Calculated properties

r2SCAN run on amorphous indium-zinc oxide (1:5 In:Zn), O atom (neighbours Zn at 1.99 Å (which has 4 O), Zn at 2.02 Å (4 O), Zn at 2.02 Å (4 O), In at 2.21 Å (5 O); 2.44 Å from the defect) at an O vacancy (charge +2; the missing O was bonded to 2 In and 2 Zn; nearest metals Zn at 2.0 Å, In at 2.4 Å, Zn at 2.6 Å, In at 2.9 Å and Zn at 3.3 Å) (remark: such values missed their lab check; a learned potential made the glass; the sign means little, as η is near 1) finished: ¹⁷O quadrupolar coupling constant C_Q = 3.61 MHz, quadrupolar asymmetry parameter η_Q = 0.93
r2SCAN run on amorphous InGaZnO4 quenched at 3 K/ps, In atom (neighbours O at 2.09, 2.19, 2.20 and 2.34 Å; H at 2.02 Å; nearest metal Ga at 3.07 Å; 2.02 Å from the defect) with the most spin in its sphere at an O vacancy with one H 4.1 Å away (charge 0; as H on metal; the missing O was bonded to 1 In, 1 Ga and 1 Zn; the metals nearest to the vacant site are In at 2.2 Å, Zn at 2.3 Å, In at 2.5 Å, Zn at 2.5 Å and Zn at 3.2 Å) (remark: not checked against measurements; a learned potential made the glass; the structure isn't a minimum in HSE06; it may ionize in a larger cell; this method's Ga and In couplings were 30 to 70% too small in two measured radicals; the isotropic part lacks core polarization; this form is never the stable one in HSE06) finished: ¹¹⁵In Fermi contact hyperfine coupling = 2230 MHz, ¹¹⁵In hyperfine coupling tensor principal component (smallest in magnitude) = 2177 MHz, ¹¹⁵In HFCC (intermediate-magnitude principal component) = 2180 MHz, ¹¹⁵In A-tensor principal value (largest by absolute value) = 2333 MHz